Calculated properties

* AlMnO₃ (space group P-1), at 300 K: r2SCAN+U lattice thermal conductivity (a) 19 W/(m K), lattice thermal conductivity (b) 18 W/(m K), lattice thermal conductivity (c) 21 W/(m K)
* Mo₂WTe₆ (space group P3m1): r2SCAN+rVV10 calculated least direct gap 1.00 eV, calculated band gap with spin-orbit coupling 0.67 eV